DFT results

HSE06 on r2SCAN geometries predicts that an O atom (bonded to 2 Ga and 1 Zn at 1.88 to 1.94 Å) in gallium zinc oxide (amorphous, 1 Ga per 2 Zn) (no defects, quench #4) (remark: such values missed their lab check; a learned potential made the glass) has a quadrupole coupling C_Q of ¹⁷O of 5.54 MHz.

HSE06 on r2SCAN geometries predicts that an O atom (bonded to 2 Ga and 1 Zn; 3.74 Å from the defect) at an O vacancy holding one H (charge -1; as H on metal; the missing O was bonded to 3 Ga; nearest metals Ga at 1.9 Å, Ga at 2.0 Å, Ga at 2.5 Å, Ga at 2.9 Å and Zn at 3.0 Å) in gallium zinc oxide (amorphous, 5 Ga per 1 Zn) (remark: such values missed their lab check; a learned potential made the glass; metals trap two of the electrons; includes a lasting rearrangement of the glass) has a quadrupole coupling C_Q of ¹⁷O of 4.70 MHz.

LAK on r2SCAN geometries predicts that an O atom (of a hydroxyl; neighbours In at 2.14 Å (which has 5 O), In at 2.15 Å (6 O); H at 1.000 Å; 1.0 Å from the defect) at interstitial H (charge -1; as a hydroxyl; nearest metals In at 2.6 Å, In at 2.7 Å, In at 2.7 Å, In at 3.0 Å and In at 3.1 Å) in indium zinc oxide (amorphous, 5 In per 1 Zn) (remark: such values missed their lab check; a learned potential made the glass; it may ionize in a larger cell; metals trap two of the electrons, and in HSE06 such forms are almost never as stable as charge +1; includes a lasting rearrangement of the glass) has a quadrupole coupling C_Q of ¹⁷O of 5.36 MHz and a field-gradient asymmetry η of 0.60.

DFT (r2SCAN) gives an O atom (bonded to 1 In and 2 Ga at 1.85 to 2.11 Å) in amorphous In-Ga-Zn-O (In:Ga:Zn = 1:2:1) (no defects, quench #8) (remark: such values missed their lab check; a learned potential made the glass) a quadrupole coupling C_Q of ¹⁷O of 4.95 MHz and a field-gradient asymmetry η of 0.34.

DFT (r2SCAN) predicts that an O atom (bonded to 3 Ga; 3.61 Å from the defect) (the lower in coupling of 2 such) at interstitial H (charge -1; as a hydroxyl; nearest metals Ga at 2.3 Å, Ga at 2.5 Å, Ga at 2.7 Å, Ga at 2.8 Å and Ga at 3.0 Å) in non-crystalline Ga2O3 (remark: such values missed their lab check; a learned potential made the glass; metals trap two of the electrons; includes a lasting rearrangement of the glass) has a quadrupole coupling C_Q of ¹⁷O of 4.70 MHz and a field-gradient asymmetry η of 0.82.

DFT (r2SCAN) predicts that an O atom (bonded to 2 In, 1 Ga and 1 Zn at 1.87 to 2.34 Å) in amorphous In-Ga-Zn-O (In:Ga:Zn = 1:4:1) (no defects, quench #6) (remark: such values missed their lab check; a learned potential made the glass; the sign means little, as η is near 1) has a quadrupole coupling C_Q of ¹⁷O of 2.62 MHz and a field-gradient asymmetry η of 0.90.

LAK on r2SCAN geometries gives an O atom (bonded to 1 In and 2 Ga; 3.43 Å from the defect) at an O vacancy holding two H (charge +2; as one H on metal and a hydroxyl; the missing O was bonded to 2 In and 2 Ga; nearest metals Ga at 1.8 Å, Ga at 1.9 Å, In at 2.7 Å, In at 3.2 Å and Ga at 3.5 Å) in indium gallium oxide (amorphous, 2 In per 1 Ga) (remark: such values missed their lab check; a learned potential made the glass; includes a lasting rearrangement of the glass) a quadrupole coupling C_Q of ¹⁷O of 5.09 MHz.

HSE06 on r2SCAN geometries gives an O atom (bonded to 3 Ga at 1.83 to 1.99 Å) in indium gallium oxide (amorphous, 1 In per 5 Ga) (no defects, quench #7) (remark: such values missed their lab check; a learned potential made the glass; the sign means little, as η is near 1) a quadrupole coupling C_Q of ¹⁷O of -5.05 MHz.

HSE06 on r2SCAN geometries predicts that an O atom (neighbours Ga at 1.79 Å (which has 4 O), In at 2.01 Å (5 O), Zn at 2.03 Å (5 O); 2.15 Å from the defect) at an O vacancy holding one H (charge +1; as H on metal; the missing O was bonded to 2 In and 2 Ga; nearest metals In at 2.1 Å, Ga at 2.2 Å, Ga at 2.4 Å, In at 2.5 Å and Zn at 2.9 Å) in amorphous In-Ga-Zn-O (In:Ga:Zn = 2:3:1) (remark: such values missed their lab check; a learned potential made the glass) has a quadrupole coupling C_Q of ¹⁷O of -4.68 MHz and a field-gradient asymmetry η of 0.75.

HSE06 on r2SCAN geometries predicts that an O atom (bonded to 2 In and 2 Zn; 3.16 Å from the defect) at interstitial H (charge -1; as H on metal; nearest metals Zn at 1.6 Å, Zn at 1.7 Å, In at 2.9 Å, In at 3.3 Å and Zn at 3.6 Å) in indium zinc oxide (amorphous, 2 In per 1 Zn) (remark: such values missed their lab check; a learned potential made the glass; usually not the lowest form at this charge; includes a lasting rearrangement of the glass; the sign means little, as η is near 1) has a quadrupole coupling C_Q of ¹⁷O of -3.33 MHz.

LAK on r2SCAN geometries predicts that an O atom (bonded to 4 In; 2.36 Å from the defect) at an O vacancy with one H 2.9 Å away (charge -1; as H on metal; the missing O was bonded to 2 In, 1 Ga and 1 Zn; the metals nearest to the vacant site are In at 1.4 Å, Ga at 1.7 Å, In at 2.5 Å, Zn at 2.5 Å and In at 3.6 Å) in amorphous In-Ga-Zn-O (In:Ga:Zn = 3:1:1) (remark: such values missed their lab check; a learned potential made the glass; metals trap two of the electrons, and in HSE06 such forms are almost never as stable as charge +1) has a quadrupole coupling C_Q of ¹⁷O of 2.18 MHz.

HSE06 on r2SCAN geometries gives an O atom (bonded to 4 Zn; 3.75 Å from the defect) at an O vacancy with one H 2.5 Å away (charge -1; as H on metal; the missing O was bonded to 1 Ga and 3 Zn; the metals nearest to the vacant site are Ga at 1.6 Å, Zn at 1.6 Å, Zn at 1.7 Å, Zn at 2.5 Å and Ga at 3.2 Å) in gallium zinc oxide (amorphous, 1 Ga per 5 Zn) (remark: such values missed their lab check; a learned potential made the glass; metals trap two of the electrons, and in HSE06 such forms are almost never as stable as charge +1) a quadrupole coupling C_Q of ¹⁷O of 2.85 MHz.

DFT (r2SCAN) predicts that an O atom (bonded to 4 Zn; 3.02 Å from the defect) at an O vacancy holding one H (charge -1; as H on metal; the missing O was bonded to 4 Zn; nearest metals Zn at 1.9 Å, Zn at 1.9 Å, Zn at 2.0 Å, Zn at 2.5 Å and In at 3.0 Å) in indium zinc oxide (amorphous, 1 In per 5 Zn) (remark: such values missed their lab check; a learned potential made the glass; it may ionize in a larger cell; metals trap two of the electrons, and in HSE06 such forms are almost never as stable as charge +1) has a quadrupole coupling C_Q of ¹⁷O of -1.15 MHz and a field-gradient asymmetry η of 0.84.

DFT (r2SCAN) gives an O atom (bonded to 2 In and 1 Ga; 2.88 Å from the defect) at an O vacancy (charge 0; the missing O was bonded to 1 In and 2 Ga; nearest metals Ga at 1.4 Å, In at 1.9 Å, Ga at 2.2 Å, In at 3.6 Å and Ga at 3.7 Å) in indium gallium oxide (amorphous, 1 In per 1 Ga) (remark: such values missed their lab check; a learned potential made the glass) a quadrupole coupling C_Q of ¹⁷O of 5.69 MHz and a field-gradient asymmetry η of 0.20.

DFT (r2SCAN) predicts that an O atom (bonded to 2 In and 1 Zn; 3.61 Å from the defect) at an O vacancy with one H 2.8 Å away (charge -1; as H on metal; the missing O was bonded to 2 Ga and 2 Zn; the metals nearest to the vacant site are Ga at 1.5 Å, Ga at 1.6 Å, Zn at 2.5 Å, Zn at 2.8 Å and Ga at 3.6 Å) in InGaZnO4 in a low-density amorphous state at 5.24 g/cm³ (remark: such values missed their lab check; a learned potential made the glass; metals trap two of the electrons, and in HSE06 such forms are almost never as stable as charge +1) has a quadrupole coupling C_Q of ¹⁷O of 3.18 MHz and a field-gradient asymmetry η of 0.61.

LAK on r2SCAN geometries gives an O atom (neighbours Zn at 1.87 Å (which has 4 O), Zn at 1.92 Å (4 O), Zn at 1.96 Å (4 O); 3.88 Å from the defect) at an O vacancy holding one H (charge -1; as H on metal; the missing O was bonded to 1 In and 3 Zn; nearest metals In at 1.5 Å, Zn at 1.8 Å, Zn at 1.9 Å, Zn at 2.2 Å and In at 3.3 Å) in indium zinc oxide (amorphous, 1 In per 3 Zn) (remark: such values missed their lab check; a learned potential made the glass; it may ionize in a larger cell; metals trap two of the electrons, and in HSE06 such forms are almost never as stable as charge +1) a quadrupole coupling C_Q of ¹⁷O of 3.89 MHz and a field-gradient asymmetry η of 0.74.